Formula, Symmetry, System, Method, Electronic density of states near the Fermi level (within about 0.2 eV) [states/eV per atom]
Nb₂TaN₃, P6̄m2, -, DFT-r2SCAN, 0.060
TiZrSi₂, P2₁/m, "(010) surface, 3.7 Å thick", revPBE, 0.697